According to HSE, LaMnSbO<sub>6</sub> [P312] has a lattice constant a of 5.112 Å, a lattice constant c of 5.216 Å, a density of 5.791 g/cm³ and a mean distance to the nearest neighbour of 1.968 Å.